Calculated properties

Task: estimate the LDA result for AuCu₄In₃ (P-6m2, hexagonal).
Answer: density of states within about 0.2 eV of the Fermi level 0.314 states/eV per atom

Task: estimate the r2SCAN+rVV10 result for cubic perovskite BaNbO₃ (at 6 GPa).
Answer: density of states within about 0.2 eV of the Fermi level 0.245 states/eV per atom

Task: estimate the r2SCAN+D3(BJ) result for body-centered cubic Na (at 2 GPa).
Answer: density of states within about 0.2 eV of the Fermi level 0.393 states/eV per atom, mean Fermi velocity 11.68 10⁵ m/s, Drude plasma energy (mean over directions) 6.746 eV and resistivity times mean free path, ρλ (mean over directions) 12.26 10⁻¹⁶ Ω m²
In the lab, Na (bcc, Im-3m) at ambient pressure shows a plasma energy of 5.71 eV (optical).

Task: estimate the r2SCAN result for TaWCo₆ (P4/mmm, tetragonal).
Answer: density of states within about 0.2 eV of the Fermi level 0.846 states/eV per atom

Task: estimate the PBE+D2 result for corundum-type Ti₂O₃ (remark: doubtful).
Answer: density of states within about 0.2 eV of the Fermi level 0.422 states/eV per atom

Q: What does optB88-vdW give for PtPdTe₄ (C2/m, monoclinic) (+1.6% (001) biaxial strain, out-of-plane dimension fixed)?
A: The density of states within about 0.2 eV of the Fermi level is 0.452 states/eV per atom.

Task: estimate the PBE result for WMoP₂Cl₂ (P-6m2, hexagonal) (at 6 GPa).
Answer: density of states within about 0.2 eV of the Fermi level 0.646 states/eV per atom

Task: estimate the PBE result for TiZn2Ge (P4/mmm).
Answer: density of states within about 0.2 eV of the Fermi level 0.367 states/eV per atom and mean Fermi velocity 5.748 10⁵ m/s

Task: estimate the LAK result for Cr3Si-type Mo₃Si (remark: doubtful).
Answer: density of states within about 0.2 eV of the Fermi level 0.471 states/eV per atom

Q: What does PBEsol give for Zn₃Ge₂ (P4/mbm, tetragonal)?
A: The density of states within about 0.2 eV of the Fermi level is 0.364 states/eV per atom.

Task: estimate the PBEsol result for TaNb₃C₂N₂ (I4/mmm, tetragonal).
Answer: density of states within about 0.2 eV of the Fermi level 0.408 states/eV per atom

Task: estimate the PBE result for NbWCN (Pmm2, orthorhombic) (applied [010]–[001] shear of +6.75%).
Answer: density of states within about 0.2 eV of the Fermi level 0.109 states/eV per atom, energy relative to the unstrained cell 31.87 meV/atom and shear stress 13.94 GPa

Q: What does PBEsol give for ordered Zr₀.₅Ti₀.₅ (Pm-3m, cubic) (at 15 GPa)?
A: The density of states within about 0.2 eV of the Fermi level is 1.677 states/eV per atom and the mean Fermi velocity is 3.733 10⁵ m/s.

Q: What does LAK give for HfCrN₂ (P4/mmm, tetragonal)?
A: The density of states within about 0.2 eV of the Fermi level is 0.311 states/eV per atom, the mean Fermi velocity is 6.098 10⁵ m/s, the spin polarisation near the Fermi level is 38.39 % and the largest spin moment on one atom is 3.049 μB.

Task: estimate the PBE result for TaWC2 (Pmm2) (+2% biaxial strain in the (001) plane).
Answer: density of states within about 0.2 eV of the Fermi level 0.642 states/eV per atom, mean Fermi velocity 3.612 10⁵ m/s, energy relative to the unstrained cell 18.88 meV/atom and mean in-plane stress, positive in tension 13.40 GPa

Task: estimate the PBEsol result for VNbO₄ (Cmmm, orthorhombic) (under biaxial strain of +0.5% in the (001) plane).
Answer: density of states within about 0.2 eV of the Fermi level 0.545 states/eV per atom, spin polarisation near the Fermi level 81.52 %, largest spin moment on one atom 1.470 μB, energy relative to the unstrained cell 0.491 meV/atom and mean in-plane stress, positive in tension 1.859 GPa

Task: estimate the PBEsol result for InBP₂ (P-4m2, tetragonal).
Answer: density of states within about 0.2 eV of the Fermi level 0.023 states/eV per atom, shear modulus (Hill average) 55.71 GPa, Young's modulus (Hill average) 141.1 GPa, elastic constant C11 177.3 GPa, elastic constant C12 39.21 GPa and elastic constant C13 70.28 GPa

Task: estimate the r2SCAN result for Tl3Mg (P63/mmc) (+3% uniaxial strain along [11-20], other dimensions held) (remark: doubtful).
Answer: density of states within about 0.2 eV of the Fermi level 0.424 states/eV per atom

Task: estimate the PBEsol result for ordered Sn₀.₂₅Ge₀.₆₂₅Si₀.₁₂₅ (P3m1, trigonal) (applied [0001]–[11-20] shear of +2.4%).
Answer: density of states within about 0.2 eV of the Fermi level 0.121 states/eV per atom, energy relative to the unstrained cell 1.361 meV/atom and shear stress 0.727 GPa

Task: estimate the LAK result for Sn (Pm-3m, cubic) (remark: doubtful).
Answer: density of states within about 0.2 eV of the Fermi level 0.603 states/eV per atom and mean Fermi velocity 12.94 10⁵ m/s

Task: estimate the PBE result for HfW (Cmmm, orthorhombic).
Answer: density of states within about 0.2 eV of the Fermi level 1.204 states/eV per atom and mean Fermi velocity 4.944 10⁵ m/s

Q: What does revPBE give for ZrN (Fm-3m, cubic) (at 10 GPa)?
A: The density of states within about 0.2 eV of the Fermi level is 0.326 states/eV per atom and the mean Fermi velocity is 10.34 10⁵ m/s.

Q: What does PBE give for C54 TiSi2 (Fddd) (+2.25% biaxial strain in the (001) plane, other dimensions held)?
A: The density of states within about 0.2 eV of the Fermi level is 0.379 states/eV per atom and the mean in-plane stress, positive in tension is 6.525 GPa.

Q: What does r2SCAN give for CoRu (Cmcm)?
A: The density of states within about 0.2 eV of the Fermi level is 1.223 states/eV per atom.

Task: estimate the TPSS result for TaVSe₅ (I4mm, tetragonal).
Answer: density of states within about 0.2 eV of the Fermi level 0.514 states/eV per atom, spin polarisation near the Fermi level 46.67 % and largest spin moment on one atom 1.049 μB

Task: estimate the PBE result for CuO (P4₂/mmc, tetragonal).
Answer: density of states within about 0.2 eV of the Fermi level 0.546 states/eV per atom and mean Fermi velocity 3.043 10⁵ m/s

Task: estimate the LDA result for CoNi₂ (P-3m1, trigonal) (applied [1-100]–[0001] shear of +6.75%).
Answer: density of states within about 0.2 eV of the Fermi level 1.206 states/eV per atom, mean Fermi velocity 3.033 10⁵ m/s, spin polarisation near the Fermi level -74.39 % and largest spin moment on one atom 1.755 μB

Q: What does PBE give for Zr₂Ag (I4/mmm, tetragonal) (at 6 GPa)?
A: The density of states within about 0.2 eV of the Fermi level is 0.703 states/eV per atom and the mean Fermi velocity is 4.059 10⁵ m/s.

Q: What does LDA give for Ti₃VAl₂C₂ (P3m1, trigonal) (under biaxial strain of +1% in the (0001) plane)?
A: The density of states within about 0.2 eV of the Fermi level is 0.451 states/eV per atom.

Task: estimate the PBEsol result for Ni₂Cu₃ (C2/m, monoclinic) (under biaxial strain of -1.5% in the (001) plane) (remark: doubtful: the average over energy may be far from the value at the Fermi level itself, and can even change the other way).
Answer: density of states within about 0.2 eV of the Fermi level 0.765 states/eV per atom

Task: estimate the r2SCAN+D4 result for AuInSSe (R3m, rhombohedral) (at 6 GPa).
Answer: density of states within about 0.2 eV of the Fermi level 0.385 states/eV per atom and mean Fermi velocity 5.522 10⁵ m/s

Task: estimate the PBEsol result for Ti₂CSi (Pmm2, orthorhombic) (under biaxial strain of +2.4% in the (001) plane).
Answer: density of states within about 0.2 eV of the Fermi level 0.584 states/eV per atom, mean Fermi velocity 2.264 10⁵ m/s, energy relative to the unstrained cell 12.90 meV/atom and mean in-plane stress, positive in tension 6.989 GPa